Simulation summary

MnGa12 [No. 229]
functional: r²SCAN
formation energy from the elements: 0.01 eV/atom

Li3ReH6 [No. 36]
functional: r²SCAN
formation energy from the elements: -0.33 eV/atom

LaIrAs2 [R-3m]
functional: r²SCAN
formation energy from the elements: -1.05 eV/atom

CuThI [No. 164]
functional: r2SCAN+rVV10
formation energy from the elements: -0.73 eV/atom

PtCuZn [No. 156]
functional: r²SCAN
formation energy from the elements: -0.35 eV/atom

Nb2AuC [No. 194]
functional: r²SCAN
formation energy from the elements: -0.47 eV/atom

Cs2Rb4Zn2O5 [C2/m]
functional: r²SCAN
formation energy from the elements: -1.38 eV/atom

FeIn2PuO8 [No. 65]
functional: r2SCAN+U
formation energy from the elements: -1.92 eV/atom

Sr2HfGeO6 [P4/mmm]
functional: r²SCAN
formation energy from the elements: -3.02 eV/atom

HfRhGe2 [No. 55]
functional: r²SCAN
formation energy from the elements: -0.65 eV/atom

Ta4GeC2As [No. 187]
functional: r²SCAN
formation energy from the elements: -0.60 eV/atom

Ra2ThTiO6 [No. 225]
functional: r²SCAN
formation energy from the elements: -3.42 eV/atom